With r2SCAN+U, we obtain for NaCo2Mo2O10H3 (C2/m, monoclinic) a density of 4.07 g/cm³.

Calculations on BaAuSn2Ge (I4mm) with PBE yield a net moment of 0.00 μB per atom.

With HSE06, we obtain for NbKrIBr4 (P-1, triclinic) a computed least direct gap of 2.21 eV.

With r2SCAN, we obtain for niobium chromium silicide (NbCrSi) (P-62m, hexagonal) (non-spin-polarized) a density of 6.90 g/cm³, a cohesive energy of 5.31 eV/atom and a states at Fermi level of 0.53 per eV per atom. In experiments on NbCrSi (Fe2P type, P-62m), the density is 6.6 g/cm³ (direct density measurement).

With r2SCAN, we obtain for Y2Co15Ni2 (C2/m) a volume of 12.6 Å³ per atom.

With HSE06 with spin-orbit coupling, we obtain for Na4BaBi2 (R-3m) an excess of the least direct gap over the band gap by HSE06 with spin-orbit coupling of 0.00 eV and a narrowing of HSE06's band gap by spin-orbit coupling of 0.55 eV.

With r2SCAN+rVV10, we obtain for gadolinium hydroxide (Cmc21, orthorhombic) an energy of formation of -2.08 eV per atom.

Calculations on Hf2SnS5 (P3m1) with PBE yield a density of 4.75 g/cm³, an energy above competing phases of 36 meV/atom and a cohesive energy of 5.18 eV/atom.